Simulation summary

Calculations on VTiN₂ (R3̄m) (under uniaxial strain of -1.2% in the [112̄0] direction) with WC yield a near-Fermi-level density of states (DOS, window half-width ≈ 0.2 eV) of 0.537 states/eV per atom and an average Fermi velocity of 4.791 10⁵ m/s.

With r2SCAN, we obtain for CoMoZr₄ (I422) a near-Fermi-level density of states (DOS, window half-width ≈ 0.2 eV) of 1.223 states/eV per atom.

Calculations on TaWCr2C4 (C2/m) (on the lattice of TaWV2C4) with PBEsol yield a near-Fermi-level density of states (DOS, window half-width ≈ 0.2 eV) of 0.521 states/eV per atom, a spin polarization P close to the Fermi level of 19.53 % and a maximum local spin moment of 1.435 μ_B.

Calculations on Pt5Cu (P4/mmm) with HLE17 yield a near-Fermi-level density of states (DOS, window half-width ≈ 0.2 eV) of 1.459 states/eV per atom.

With BEEF-vdW, we obtain for Ga₂InAuLa (Imm2) a near-Fermi-level density of states (DOS, window half-width ≈ 0.2 eV) of 0.337 states/eV per atom.

With r2SCAN, we obtain for In₃B₂N₅ (C2/m) a near-Fermi-level density of states (DOS, window half-width ≈ 0.2 eV) of 0.045 states/eV per atom.

Calculations on Zr2MoGe2 (P4/mbm) with SG4 yield a near-Fermi-level density of states (DOS, window half-width ≈ 0.2 eV) of 0.330 states/eV per atom.

With PBEsol, we obtain for ZrTiZnGa (I-4m2) (-1.2% biaxial strain in the (001) plane) a near-Fermi-level density of states (DOS, window half-width ≈ 0.2 eV) of 0.775 states/eV per atom, an average Fermi velocity of 3.442 10⁵ m/s, a total energy per atom referenced to zero strain of 2.181 meV atom⁻¹ and a direction-averaged in-plane stress σip (positive for tension) of -1.609 GPa.